Computed values

## β-Si3N4, germanium replacing silicon neighboring oxygen replacing nitrogen (Ge_Si–O_N), charge -1, Cs symmetry, atom: the defect's O, with 2 Si as neighbours
r2SCAN results
largest eigenvalue of the on-site force-constant matrix (all other atoms held fixed): 47.0 eV/Å²
intermediate principal value of the onsite force-constant tensor Φii (all other atoms clamped): 16.1 eV/Å²
smallest eigenvalue of the on-site force-constant matrix with all other atoms held fixed: 7.41 eV/Å²

## 4H-SiC, phosphorus replacing silicon neighboring nitrogen at an interstitial site (P_Si–N_i), 4H polytype, charge 0, Cs symmetry, atom: the defect's P, with 1 N and 3 C as neighbours
r2SCAN results
largest eigenvalue of the on-site force-constant matrix (all other atoms held fixed): 55.9 eV/Å²
intermediate principal value of the onsite force-constant tensor Φii (all other atoms clamped): 30.5 eV/Å²
smallest eigenvalue of the on-site force-constant matrix with all other atoms held fixed: 30.4 eV/Å²

## α-quartz SiO2, hydrogen at an interstitial site neighboring a native oxygen interstitial (H_i–O_i), charge 0, C1 symmetry, atom: the defect's H, with 1 O as neighbours
r2SCAN results
largest eigenvalue of the on-site force-constant matrix (all other atoms held fixed): 43.7 eV/Å²
intermediate principal value of the onsite force-constant tensor Φii (all other atoms clamped): 3.53 eV/Å²
smallest eigenvalue of the on-site force-constant matrix with all other atoms held fixed: 2.00 eV/Å²
harmonic ZPE(H) − ZPE(D): 90 meV

## diamond cubic Si (Fd-3m), C on Si's site next to interstitial O, charge 0, Cs symmetry, atom: the defect's O, with 2 Si as neighbours
r2SCAN results
largest eigenvalue of the on-site force-constant matrix (all other atoms held fixed): 60.1 eV/Å²
intermediate principal value of the onsite force-constant tensor Φii (all other atoms clamped): 3.34 eV/Å²
smallest eigenvalue of the on-site force-constant matrix with all other atoms held fixed: 1.49 eV/Å²